DFT results

When interstitial Al in rhombohedral Bi2Te3 [#166] is calculated with r2SCAN+rVV10, the Bader charge of the Al atom (defect charge +3) is 2.02 e and the Bader charge of the Al atom (defect charge +1) is 1.76 e.

We ran r2SCAN+rVV10 on a top Al atom (originally bonded to 4 F and 2 O) carrying 3 Me2amd (the surface has 3 F fewer; Me2amd = N,N'-dimethylacetamidinate) on AlOF (amorphous) (with surface reconstruction, 1.39 nm² surface cell) (remark: a state may be metastable; one site of one small amorphous model) and found that its Bader charge of the Al atom is 2.57 e, its total Bader charge of the ligands is -2.44 e, its outward displacement of the Al atom is 3.16 Å, its length of the Al atom's shortest bond to the surface is 1.90 Å and its number of the Al atom's remaining bonds to the surface is 2.

We ran r2SCAN+rVV10 on a top Al atom (originally bonded to 3 O) carrying 2 CH3COO (the surface has 2 H on its O atoms) on clean (0001) facet of α-Al2O3 (A = 1.37 nm² per surface cell) and found that its Bader charge of the Al atom is 2.61 e, its total Bader charge of the ligands is -1.77 e, its outward displacement of the Al atom is 1.09 Å, its length of the Al atom's shortest bond to the surface is 1.81 Å and its number of the Al atom's remaining bonds to the surface is 4.

When Al on Mo's site in 3R-MoS2 [R3m] is calculated with r2SCAN+rVV10, the Bader charge of the Al atom (defect charge -2) is 2.38 e and the Bader charge of the Al atom (defect charge -3) is 2.39 e.

We ran r2SCAN+rVV10 on a top Al atom (originally bonded to 5 F) carrying 3 H (the surface has 3 F fewer) on α-AlF3(01-12) at its fivefold site (1.92 nm² cell) and found that its Bader charge of the Al atom is 2.50 e, its total Bader charge of the ligands is -2.33 e, its outward displacement of the Al atom is -0.13 Å, its length of the Al atom's shortest bond to the surface is 1.78 Å and its number of the Al atom's remaining bonds to the surface is 2.

When Al substituting for Sr in cubic SrTiO3 [#221] is calculated with DFT (r2SCAN), the Bader charge of the Al atom (defect charge +1) is 2.57 e.

When Al on Pt's site in a stack of monoclinic HfO2(010) between Pt(111) electrodes (at interface 1 in the electrode's terminating plane, bound to 1 O + 9 Pt, defect density 9.4×10¹³ per cm²) is calculated with DFT-PBEsol (remark: one site in one model), the Bader charge of the Al atom is 2.17 e.

We ran DFT (r2SCAN) on interstitial Al in Si2CN4 [Aea2] and found that its Bader charge of the Al atom (defect charge +3) is 2.53 e, its Bader charge of the Al atom (defect charge +1) is 2.38 e, its Bader charge of the Al atom (defect charge 0) is 2.40 e, its Bader charge of the Al atom (defect charge -1) is 2.43 e, its Bader charge of the Al atom (defect charge -3) is 2.34 e and its Bader charge of the Al atom (defect charge -4) is 2.36 e.

We ran DFT (r2SCAN) on Al substituting for Cd in hawleyite (CdS) and found that its Bader charge of the Al atom (defect charge +1) is 2.36 e.

When Al on Ti's site in a stack of monoclinic HfO2(001) between TiN(111) electrodes (in the electrode's outer plane at interface 1, at a site bonded to 1 Hf + 3 N + 1 O, 6.3×10¹³ per cm²) is calculated with LAK (remark: one site in one model), the Bader charge of the Al atom is 1.21 e.

We ran DFT (r2SCAN) on interstitial Al in rutile GeO2 and found that its Bader charge of the Al atom (defect charge +3) is 2.59 e.

We ran DFT (r2SCAN) on Al substituting for Zr in monoclinic ZrO2 and found that its Bader charge of the Al atom (defect charge +1) is 2.60 e and its Bader charge of the Al atom (defect charge -1) is 2.59 e.